When a Zn atom (with a share of the trapped electrons; neighbours O at 1.88 and 2.10 Å; nearest metal Ga at 2.50 Å; 1.52 Å from the defect) at an O vacancy (charge 0; the missing O was bonded to 2 In, 1 Ga and 1 Zn; nearest metals Zn at 1.5 Å, Ga at 1.6 Å, In at 2.3 Å, In at 2.6 Å and Zn at 3.8 Å) in a-InGaZnO₄ (low density, 5.53 g/cc) is calculated with r2SCAN (remark: such values missed their lab check; a learned potential made the glass), the C_Q(⁶⁷Zn) is -43.2 MHz and the EFG tensor asymmetry is 0.89.